Computed values

H-transfer step from adsorbed CH₃C(CH₃)O to the Mo(110) surface, CH₃C(CH₃)O* → CH₃C(CH₂)O* + H* / harmonic transition-state theory on r2SCAN+rVV10//rev-vdW-DF2 (remark: the same calculation in rev-vdW-DF2 missed its lab check on barriers) / log10 of the forward rate constant in s⁻¹ at 200 °C 9.6 / log10 of the forward rate constant in s⁻¹ at 300 °C 10.2 / log10 of the forward rate constant in s⁻¹ at 400 °C 10.6 / log10(k_rev/s⁻¹) at 300 °C, per site at unit coverages 3.1 / base-10 logarithm of the reactive sticking coefficient at 300 °C 0.0
elementary step cyclo[CH(SiCl₃)CHCHCHCH]_ads → cyclo[CH(SiCl₂)CHCHCHCH]_ads + Cl_ads at the Si-terminated TaSi₂(10-12) surface / harmonic transition-state theory on rev-vdW-DF2 (remark: this method missed its lab check on barriers) / log10 of the forward rate constant in s⁻¹ at 200 °C -1.3 / log10 of the forward rate constant in s⁻¹ at 300 °C 1.2 / log10 of the forward rate constant in s⁻¹ at 400 °C 3.0 / log10(k_rev/s⁻¹) at 300 °C, per site at unit coverages -7.0 / base-10 logarithm of the reactive sticking coefficient at 300 °C -7.1
*W(CH₃)₂ + *H → *W(CH₃) + *CH₄ on W(110) / harmonic transition-state theory on optB88-vdW//rev-vdW-DF2 (remark: the same calculation in rev-vdW-DF2 missed its lab check on barriers) / log10(kf/s⁻¹) at 200 °C, per site at unit coverages -5.2 / log10(kf/s⁻¹) at 300 °C, per site at unit coverages -1.5 / log10(kf/s⁻¹) at 400 °C, per site at unit coverages 1.0 / log10(k_rev/s⁻¹) at 300 °C, per site at unit coverages 3.0
Br* + Si₂H₆* → HBr* + SiH₃SiH₂* on Si-terminated tetragonal MoSi₂(112) / harmonic transition-state theory on r2SCAN+rVV10//rev-vdW-DF2 (remark: the same calculation in rev-vdW-DF2 missed its lab check on barriers; a lower path, on which other bonds change too, may exist) / log10(kf/s⁻¹) at 200 °C, per site at unit coverages -0.9 / log10(kf/s⁻¹) at 300 °C, per site at unit coverages 1.4 / log10(kf/s⁻¹) at 400 °C, per site at unit coverages 3.0 / log10(k_rev/s⁻¹) at 300 °C, per site at unit coverages 6.9
*CH₂OH → *CHOH + *H on the Ni/Si-terminated NiSi(111) facet / harmonic transition-state theory on RPBE//rev-vdW-DF2 (remark: the barrier may be too low, as DFT didn't follow the whole path) / log10 of the forward rate constant in s⁻¹ at 200 °C 2.4 / log10 of the forward rate constant in s⁻¹ at 300 °C 4.3 / log10 of the forward rate constant in s⁻¹ at 400 °C 5.7 / log10(k_rev/s⁻¹) at 300 °C, per site at unit coverages 5.6
the reaction Ti(N(CH3)2)2Cl2* + Al* → Ti(N(CH3)2)2Cl* + AlCl* on Al-terminated γ-TiAl(110) / harmonic transition-state theory on rev-vdW-DF2 (remark: this method missed its lab check on barriers) / log10(kf/s⁻¹) at 200 °C, per site at unit coverages 8.4 / log10(kf/s⁻¹) at 300 °C, per site at unit coverages 9.2 / log10(kf/s⁻¹) at 400 °C, per site at unit coverages 9.7 / log10(k_rev/s⁻¹) at 300 °C, per site at unit coverages 2.0
H₂O_ad + O_ad → 2 OH_ad on the mixed Al–Sc termination of Al₃Sc(111) / harmonic transition-state theory on rev-vdW-DF2 (remark: this method missed its lab check on barriers) / log10(kf/s⁻¹) at 200 °C, per site at unit coverages 8.2 / log10(kf/s⁻¹) at 300 °C, per site at unit coverages 8.9 / log10(kf/s⁻¹) at 400 °C, per site at unit coverages 9.4 / log10(k_rev/s⁻¹) at 300 °C, per site at unit coverages 9.4
reaction C2H4* → 2 CH2* on Sc/Si-terminated ScSi(010) (axes c < a < b) / harmonic transition-state theory on r2SCAN+rVV10//rev-vdW-DF2 (remark: the same calculation in rev-vdW-DF2 missed its lab check on barriers; the program warned about an electronic state) / log10 of the forward rate constant in s⁻¹ at 200 °C -7.9 / log10 of the forward rate constant in s⁻¹ at 300 °C -4.2 / log10 of the forward rate constant in s⁻¹ at 400 °C -1.6 / log10(k_rev/s⁻¹) at 300 °C, per site at unit coverages 1.5 / base-10 logarithm of the reactive sticking coefficient at 300 °C -11.4
the reaction PH2* → PH* + H* on Rh(111) / harmonic transition-state theory on RPBE//rev-vdW-DF2 (remark: the saddle is mainly another motion than the bond's breaking) / log10 of the forward rate constant in s⁻¹ at 200 °C 11.7 / log10 of the forward rate constant in s⁻¹ at 300 °C 11.9 / log10 of the forward rate constant in s⁻¹ at 400 °C 12.0 / log10(k_rev/s⁻¹) at 300 °C, per site at unit coverages 6.7
I loss from SiH₂I* to give SiH₂* and I* on Si-terminated C49-TiSi₂(021) (a axis shortest, b axis longest) / harmonic transition-state theory on rev-vdW-DF2 (remark: this method missed its lab check on barriers) / log10 of the forward rate constant in s⁻¹ at 200 °C 9.5 / log10 of the forward rate constant in s⁻¹ at 300 °C 10.1 / log10 of the forward rate constant in s⁻¹ at 400 °C 10.5 / log10(k_rev/s⁻¹) at 300 °C, per site at unit coverages 5.6
Al(CH₃)₂Cl₂* dissociation to Al(CH₃)Cl₂* + CH₃* on Al₃Ta(110)-Al / harmonic transition-state theory on rev-vdW-DF2 (remark: this method missed its lab check on barriers; a lower path, on which other bonds change too, may exist) / log10 of the forward rate constant in s⁻¹ at 200 °C 1.6 / log10 of the forward rate constant in s⁻¹ at 300 °C 3.6 / log10 of the forward rate constant in s⁻¹ at 400 °C 5.0 / log10(k_rev/s⁻¹) at 300 °C, per site at unit coverages -0.6
surface reaction AlH(CH₃)₂Cl(ads) + RuCl₃(ads) → Ru(CH₃)Cl₃(ads) + AlH(CH₃)Cl(ads) on Al-terminated RuAl(100) / harmonic transition-state theory on rev-vdW-DF2 (remark: this method missed its lab check on barriers; a bond is so stretched that an adsorbate may be little more than its pieces; the barrier may be too low, as DFT didn't follow the whole path; a lower minimum lies just before the saddle) / log10(kf/s⁻¹) at 200 °C, per site at unit coverages 7.1 / log10(kf/s⁻¹) at 300 °C, per site at unit coverages 8.0 / log10(kf/s⁻¹) at 400 °C, per site at unit coverages 8.6
Al(CH₃)* → Al* + CH₃* on the Al/Ni-terminated NiAl(110) surface / harmonic transition-state theory on r2SCAN+rVV10//rev-vdW-DF2 (remark: the same calculation in rev-vdW-DF2 missed its lab check on barriers) / log10 of the forward rate constant in s⁻¹ at 200 °C -5.6 / log10 of the forward rate constant in s⁻¹ at 300 °C -2.5 / log10 of the forward rate constant in s⁻¹ at 400 °C -0.4 / log10(k_rev/s⁻¹) at 300 °C, per site at unit coverages 10.0
the reaction Hdmpd* → dmpd* + H* on Ru(10-15), Hdmpd: 2,4-dimethyl-1,3-pentadiene, dmpd: 2,4-dimethylpentadienyl / harmonic transition-state theory on rev-vdW-DF2 (remark: this method missed its lab check on barriers) / log10 of the forward rate constant in s⁻¹ at 200 °C 11.8 / log10 of the forward rate constant in s⁻¹ at 300 °C 11.9 / log10 of the forward rate constant in s⁻¹ at 400 °C 12.0 / log10(k_rev/s⁻¹) at 300 °C, per site at unit coverages 5.5 / base-10 logarithm of the reactive sticking coefficient at 300 °C 0.0
the reaction NH3* + O* → NH2* + OH* on Ir(111) precovered with 7.8 O per nm², 1.03 nm² cell / harmonic transition-state theory on RPBE//rev-vdW-DF2 / log10(kf/s⁻¹) at 200 °C, per site at unit coverages 6.5 / log10(kf/s⁻¹) at 300 °C, per site at unit coverages 7.8 / log10(kf/s⁻¹) at 400 °C, per site at unit coverages 8.7 / log10(k_rev/s⁻¹) at 300 °C, per site at unit coverages 13.1
reaction Co(cyclo[CCHCHCHCH])(Cp)* → Co(Cp)* + cyclo[CCHCHCHCH]* on Al/Co-terminated CoAl(110) / harmonic transition-state theory on RPBE//rev-vdW-DF2 (remark: may include the slab's own magnetism; the program warned about an electronic state) / log10 of the forward rate constant in s⁻¹ at 200 °C 3.2 / log10 of the forward rate constant in s⁻¹ at 300 °C 5.0 / log10 of the forward rate constant in s⁻¹ at 400 °C 6.2 / log10(k_rev/s⁻¹) at 300 °C, per site at unit coverages 7.2
bond scission in SiH₂N(C(CH₃)(NCH(CH₃)₂))(CH(CH₃)₂)* giving iPr-amd* + SiH₂* on CoSi₂(110) with mixed Co/Si termination, iPr-amd: N,N'-diisopropylacetamidinate / harmonic transition-state theory on rev-vdW-DF2 (remark: this method missed its lab check on barriers; the barrier may be too low, as DFT didn't follow the whole path) / log10 of the forward rate constant in s⁻¹ at 200 °C 7.8 / log10 of the forward rate constant in s⁻¹ at 300 °C 8.7 / log10 of the forward rate constant in s⁻¹ at 400 °C 9.4 / log10(k_rev/s⁻¹) at 300 °C, per site at unit coverages 5.7
H-transfer step from adsorbed CH₂NH to the Ni(111) surface, CH₂NH* → CHNH* + H* / harmonic transition-state theory on rev-vdW-DF2 (remark: this method missed its lab check on barriers) / log10 of the forward rate constant in s⁻¹ at 200 °C 11.2 / log10 of the forward rate constant in s⁻¹ at 300 °C 11.5 / log10 of the forward rate constant in s⁻¹ at 400 °C 11.8 / log10(k_rev/s⁻¹) at 300 °C, per site at unit coverages 7.3 / base-10 logarithm of the reactive sticking coefficient at 300 °C 0.0
SiH₃SiH₂* dissociation to SiH₃* + SiH₂* on Mo₅Si₃(110)-Si / harmonic transition-state theory on optB88-vdW//rev-vdW-DF2 (remark: the same calculation in rev-vdW-DF2 missed its lab check on barriers) / log10 of the forward rate constant in s⁻¹ at 200 °C 5.0 / log10 of the forward rate constant in s⁻¹ at 300 °C 6.1 / log10 of the forward rate constant in s⁻¹ at 400 °C 6.9 / log10(k_rev/s⁻¹) at 300 °C, per site at unit coverages 1.5
SiC* → C* + Si* on Al/Ir-terminated IrAl(110) / harmonic transition-state theory on optB88-vdW//rev-vdW-DF2 (remark: the same calculation in rev-vdW-DF2 missed its lab check on barriers) / log10 of the forward rate constant in s⁻¹ at 200 °C 7.2 / log10 of the forward rate constant in s⁻¹ at 300 °C 8.2 / log10 of the forward rate constant in s⁻¹ at 400 °C 8.9 / log10(k_rev/s⁻¹) at 300 °C, per site at unit coverages 6.5
the reaction Ti(NH3)F3* → Ti(NH3)F2* + F* on N/Ti-terminated TiN(100) / harmonic transition-state theory on rev-vdW-DF2 (remark: this method missed its lab check on barriers) / log10 of the forward rate constant in s⁻¹ at 200 °C 0.7 / log10 of the forward rate constant in s⁻¹ at 300 °C 2.8 / log10 of the forward rate constant in s⁻¹ at 400 °C 4.2 / log10(k_rev/s⁻¹) at 300 °C, per site at unit coverages 8.5
the reaction PH* → H* + P* on Si-terminated NiSi2(111) / harmonic transition-state theory on optB88-vdW//rev-vdW-DF2 (remark: the same calculation in rev-vdW-DF2 missed its lab check on barriers) / log10 of the forward rate constant in s⁻¹ at 200 °C 11.8 / log10 of the forward rate constant in s⁻¹ at 300 °C 12.0 / log10 of the forward rate constant in s⁻¹ at 400 °C 12.2 / log10(k_rev/s⁻¹) at 300 °C, per site at unit coverages 7.3
surface decomposition of SiH₃Cl* to SiH₂Cl* + H* on the Si termination of NbSi₂(10-12) / harmonic transition-state theory on optB88-vdW//rev-vdW-DF2 (remark: the same calculation in rev-vdW-DF2 missed its lab check on barriers) / log10 of the forward rate constant in s⁻¹ at 200 °C 13.0 / log10 of the forward rate constant in s⁻¹ at 300 °C 13.1 / log10 of the forward rate constant in s⁻¹ at 400 °C 13.1 / log10(k_rev/s⁻¹) at 300 °C, per site at unit coverages 9.7 / base-10 logarithm of the reactive sticking coefficient at 300 °C 0.0
the reaction TiCpCl3* + AlCl3* → TiCpCl2* + AlCl4* on Al-terminated Al3Ti(110) / harmonic transition-state theory on optB88-vdW//rev-vdW-DF2 (remark: the same calculation in rev-vdW-DF2 missed its lab check on barriers; a lower path, on which other bonds change too, may exist) / log10(kf/s⁻¹) at 200 °C, per site at unit coverages 5.8 / log10(kf/s⁻¹) at 300 °C, per site at unit coverages 6.8 / log10(kf/s⁻¹) at 400 °C, per site at unit coverages 7.5 / log10(k_rev/s⁻¹) at 300 °C, per site at unit coverages 4.5
SiCl₂SiCl₃* → SiCl₃* + SiCl₂* on Co/Si-terminated CoSi(100) / harmonic transition-state theory on optB88-vdW//rev-vdW-DF2 (remark: the same calculation in rev-vdW-DF2 missed its lab check on barriers; an adsorbate has partly split; the saddle has no imaginary mode on a rigid slab; the barrier may be far too high, as the path may not begin at the reactant's lowest pose) / log10 of the forward rate constant in s⁻¹ at 200 °C 9.8 / log10 of the forward rate constant in s⁻¹ at 300 °C 10.4 / log10 of the forward rate constant in s⁻¹ at 400 °C 10.8
the reaction Rh(CH3C(O)CHC(CH2)O)(CO)2* → Rh(CO)2* + CH3C(O)CHC(CH2)O* on Si-terminated MnP-type RhSi(011) (axes b < a < c) / harmonic transition-state theory on optB88-vdW//rev-vdW-DF2 (remark: the same calculation in rev-vdW-DF2 missed its lab check on barriers; only an estimate, as no saddle converged) / log10 of the forward rate constant in s⁻¹ at 200 °C 12.4 / log10 of the forward rate constant in s⁻¹ at 300 °C 12.5 / log10 of the forward rate constant in s⁻¹ at 400 °C 12.5 / log10(k_rev/s⁻¹) at 300 °C, per site at unit coverages 3.2